{"compound": "substitutional In impurity at a lattice site 3.0 Å beneath the (10-10) surface of Ru", "method": "rev-vdW-DF2", "remark": "this method missed its lab check on pure metals", "substitution energy of In for Ru (In referenced to gas-phase InH3 minus 3/2 H2, Ru to solid Ru) [eV]": -0.83, "energy of the impurity at this site relative to the same kind of site 4.6 Å deep (negative means more stable here) [eV]": 0.14}
{"compound": "[Zn(C2H3N3)(H2O)5]²⁺ dissolved in water", "system": "octahedral, singlet, ligand bound by 1 ring N, protonated at ring N; ligand, in any protonation state: 1,2,4-triazole", "method": "ωB97M-V/SMD//B3LYP-D4 with 12 explicit outer waters", "total IAO charge of the explicit outer hydration shell [e]": 0.55}
{"compound": "transformation of H2O2 plus Ga(OH)2(NH2)(H2O) into Ga(OH)2(ONH2)(H2O) plus H2O under aqueous conditions", "system": "undissociated molecules at 1 mol/L in pure water, no explicit solvent", "method": "LC-ωPBE-D3(BJ)/SMD//B3LYP-D4", "remark": "checked against only a few measurements", "ΔG_rxn at 25 °C [kJ mol⁻¹]": -78.5}
{"compound": "β-Si3N4(0001) (6.0 NH2/nm², 6.0 NH/nm²)", "system": "N atom (in H6HfN3; bonded to 2 H and Hf; accepting an H bond from N; one of 3 alike) of the adsorbed product of the step N-Hf(NH2)2(NEtMe)* + NH3 → N-Hf(NH2)3* + HNEtMe (earlier: Hf(NEtMe)4 binds at N-H and loses NEtMe as HNEtMe, then NH3 replaces the grafted group's NEtMe with NH2, releasing HNEtMe (twice)), coverage 0.67 per nm²", "method": "HSE06 ΔSCF on r2SCAN+rVV10 geometries", "remark": "not checked against measurements; the product may have lower forms", "shift in N 1s core ionisation energy relative to nitrogen attached to 3 H in NH3 gas [eV]": -4.23}
{"compound": "(101) face of alpha-cristobalite SiO2 carrying 4.9 hydroxyls per square nanometre as single silanols", "system": "surface O atom (bonded to Si, and to Zr of the adsorbate; 0.3 Å below the adsorbate-free surface's top heavy atom) beside the adsorbed product of the step O-Zr(NMe2)3* → O-ZrH(NMe2)2* + MeN=CH2 (earlier: Zr(NMe2)4 binds at O-H and loses NMe2 as HNMe2), coverage 0.61 per nm²", "method": "PBEsol ΔSCF on r2SCAN+rVV10 geometries", "remark": "its lab check passed, but had no case like this; the product may have lower forms", "binding energy Eb of the oxygen 1s level with respect to the vacuum level of the surface without adsorbates (calibrated to one measured line) [eV]": 536.44, "O 1s binding energy shift relative to the substrate peak [eV]": -1.50}
{"compound": "dissociation of adsorbed CH3CH2CH3 into CH3CHCH3* and H* on Si-terminated NiSi2(111)", "method": "r2SCAN+rVV10//rev-vdW-DF2", "remark": "not checked against measurements", "energy change of the surface reaction, each species adsorbed on its own [eV]": -0.58}
{"compound": "gas-phase reaction RhBr3 → RhBr2 + Br", "method": "a collision-limit estimate on ωB97M-V//PBE0-D3(BJ)", "remark": "not checked against measurements; unsure, as CCSD(T) disagrees; a ground state's spin is unsure", "log10 of the upper limit to the high-pressure-limit rate constant (s⁻¹) at 200 °C": -0.8, "log10 of the upper limit to the high-pressure-limit rate constant (s⁻¹) at 300 °C": 2.2, "log10 of the upper limit to the high-pressure-limit rate constant (s⁻¹) at 400 °C": 4.3}
{"compound": "non-crystalline In–Ga–Zn oxide with [In]:[Ga]:[Zn] = 10:1:1", "system": "O atom (bonded to 3 In; 3.80 Å from the defect) at interstitial H (charge +1; as a hydroxyl; nearest metals In at 2.5 Å, In at 2.6 Å, In at 2.8 Å, In at 2.9 Å and In at 2.9 Å)", "method": "DFT-r2SCAN", "remark": "not checked against measurements; a learned potential made the glass; the structure isn't a minimum in HSE06; includes a lasting rearrangement of the glass; without the cell's charged background, about 0.2 eV higher per unit of positive charge; with the core hole its sign may differ", "initial-state O 1s core-level binding energy shift relative to the O average in the defect-free film [eV]": -0.21, "O 1s binding energy shift in the initial-state approximation, relative to the same atom without the defect [eV]": -0.18}
{"compound": "amorphous HfO2 with 6.7 OH per 100 Å² of surface", "system": "reaction O-[C6H11]* + MoO2Cl2 → O-MoOCl2(O[C6H11])* at a full inhibitor layer of 3-hexyne (bound by hexyne + H* → C6H11*; 2.5 per nm²), 1.19 nm² cell", "method": "HSE06-D3(BJ)//r2SCAN+rVV10", "remark": "not checked against measurements; one patch of a glass that a learned potential made", "energy of the adsorbed products relative to the separated reactants [eV]": -1.27}
{"compound": "tetragonal P42/nmc Hf0.5Zr0.5O2 with Lu substituting 6.25% of the cation sites and charge-compensating vacancies on 1.56% of the O sites", "system": "stress-free, one quasi-random Hf15Zr15Lu2O63 cell", "method": "r2SCAN+rVV10", "remark": "this method missed its lab check", "energy above the polar orthorhombic phase (Pca2_1) [meV per formula unit]": 24.0}
{"compound": "pristine W(110)", "system": "reaction [C5H4N]* + Hf(NMe2)4 → NMe2* + [C5H4N]Hf(NMe2)3* (Hf(NMe2)4 = tetrakis(dimethylamido)hafnium) at a full inhibitor layer of pyridine (bound by pyridine → C5H4N* + ½ H2; 4.7 per nm²), less one molecule per cell,, 1.48 nm² cell, gas at 10 Pa", "method": "transition-state theory on r2SCAN+rVV10", "remark": "not checked against measurements; from a constrained structure, not a true saddle; the true top may be higher; with estimated vibrations", "log10(ν / s⁻¹) of the reaction out of the adsorbed state at 250 °C": 8.5, "log10 of the rate constant from the adsorbed state in s⁻¹ at 250 °C": -1.7}
{"compound": "bare Co(0001) versus amorphous SiO2 with 4.1 OH per nm²", "system": "initial uptake of WCl5 with no inhibitor, precursor at 10 Pa", "method": "transition-state theory on r2SCAN+rVV10 (no better than guessing on published processes)", "remark": "this method missed its lab check on sticking probabilities; first steps on ideal surfaces, not a film's selectivity; one patch of a glass that a learned potential made; the slab has a lower form; this approach missed its lab check on selectivity; uptake on Co(0001) may be too high", "log10(R_Co(0001)/R_SiO2) for uptake at 250 °C": 0.1, "log10(R_Co(0001)/R_SiO2) for uptake at 400 °C": 0.7, "log10(R_Co(0001)/R_SiO2) for uptake at 550 °C": 1.2}